GGA-PBEsol predicts that Sr3ZrSn2O9 (No. 65) (-2% biaxial strain parallel to (010)) has an a-axis length of 5.654 Å, a unit-cell parameter b of 17.57 Å, a length of lattice vector c of 4.020 Å, a density of 6.119 g/cm³, an average nearest-neighbour interatomic distance of 2.179 Å and a shortest Sr–neighbor distance in the first coordination shell of 2.827 Å. PET-OMAD-S (machine-learned potential) gives B5AlN3Sb3 (Pm) (remark: without LO-TO splitting) a highest-frequency Γ mode without LO–TO splitting of 1277 cm^-1. PET-OMat-S (machine-learned potential) predicts that Fe2Co2PdNi (No. 8) has an isotropic shear modulus μ (Hill approximation) of 58.85 GPa, a VRH Young's modulus of 158.9 GPa, a Poisson's ratio (Hill) of 0.350, a v_L (polycrystal) of 5.291 km s⁻¹, a transverse elastic wave velocity in the polycrystal of 2.543 km s⁻¹ and an elastic-constant Debye temperature T_D of 371.8 K. PET-MAD-S 1.6 (machine-learned potential) gives a 2D sheet of gallium monosulfide (GaS) (uniaxially strained in-plane by -0.5%, normal to a shortest lattice vector) (remark: without LO-TO splitting) a highest-frequency Γ mode without LO–TO splitting of 369 cm^-1. optB86b-vdW predicts that Sn2SbNbO6 (No. 25) has a computed bandgap of 0.00 eV. AM05 gives BaCaTiNbO6 (No. 99) a computed bandgap of 0.00 eV. GGA-PBE gives Ni6BSn2 (No. 189) a density of 8.721 g/cm³, an average nearest-neighbour interatomic distance of 2.282 Å, an a-axis length of 6.541 Å, a length of lattice vector c of 3.085 Å and an average distance from the Sn site to its 9 nearest neighbors of 2.631 Å. MACE-MPA-0 (machine-learned potential) gives TaMo (Pm-3m) a V/N of 16.9 A^3/atom. SevenNet-0+D3(BJ) (machine-learned potential) gives CaPbZr2O6 (No. 123) a V/N of 14.4 A^3/atom. GGA-PBE predicts that As2FeAlO6 (R3m) has a total magnetic moment per atom of 0.50 μB/atom. PET-MAD-S 1.6 (machine-learned potential) predicts that AlB4N5 (No. 160) (-1% biaxial strain parallel to (10-10)) has an energy relative to the unstrained structure of 3.381 meV/atom and an average of the two in-plane principal stresses (tension taken as positive) of -8.308 GPa. r²SCAN gives ordered Cd0.25Hg0.75Se (No. 215) (-1% biaxial strain parallel to (001)) a lowest zone-center optical phonon frequency (negative if imaginary) of 11.78 cm^-1. r²SCAN gives SrPbZr2O6 (No. 123) a density of 6.633 g/cm³, an average nearest-neighbour interatomic distance of 2.245 Å, an a-axis length of 4.155 Å, a length of lattice vector c of 8.314 Å and an average distance from the Pb site to its 12 nearest neighbors of 2.960 Å. r²SCAN predicts that ordered Si2.75Ge0.25N4 (No. 1) (uniaxially strained by -1% along [001]) has an a-axis length of 5.658 Å, a unit-cell parameter b of 7.777 Å, a length of lattice vector c of 7.705 Å, a density of 3.411 g/cm³, an average nearest-neighbour interatomic distance of 1.728 Å and a shortest N–neighbor distance in the first coordination shell of 1.709 Å. GGA-PBEsol gives Nb2PtPdSi2 (No. 31) (+2% biaxial strain parallel to (001)) an a-axis length of 3.860 Å, a unit-cell parameter b of 6.526 Å, a length of lattice vector c of 7.259 Å, a density of 9.872 g/cm³, an average nearest-neighbour interatomic distance of 2.480 Å and a shortest Nb–neighbor distance in the first coordination shell of 2.651 Å. r²SCAN predicts that a 2D sheet of magnesium aluminium hydride (MgAl2H8) (+1.5% equibiaxial in-plane strain) has a thickness t measured between outermost atomic centres of 6.668 Å, a shortest Al–neighbor distance in the first coordination shell of 1.574 Å and a longest Al bond length in the first coordination shell of 1.629 Å. PET-OMat-S (machine-learned potential) predicts that K2TaNbO6 (No. 123) (uniaxial [100] strain of +4.5%, laterally clamped) has an energy relative to the unstrained structure of 27.36 meV/atom and an axial stress under uniaxial loading (tensile positive) of 13.68 GPa. GGA-PBEsol predicts that InGaAlAs3 (No. 156) (+1.8% shear deformation between [0001] and [11-20]) has an energy relative to the unstrained structure of 0.765 meV/atom and a σ_shear of 0.556 GPa. GGA-PBE gives SnSi2O6 (C222) (at 4 GPa) a V/N of 15.9 A^3/atom. rVV10 predicts that GaGe (No. 186) (remark: doubtful) has a ⟨v_F⟩ of 8.730 10⁵ m/s. r2SCAN+D3(BJ) gives ordered ZnTe0.25Se0.75 (No. 215) (pressurized to 8 GPa) a harmonic mean of the directional hole effective masses of 0.270 m_e. PBE+U gives NaMnZrO4 (Imma) a ΔE_f of -2.77 eV atom⁻¹. PBE+D3(BJ) gives VSn2S6 (No. 164) (-1% biaxial strain parallel to (0001)) a total magnetic moment per atom of 0.11 μB/atom. MACE-MPA-0 (machine-learned potential) gives In3PAs2 (No. 25) (-1% biaxial strain parallel to (001)) a V/N of 28.4 A^3/atom.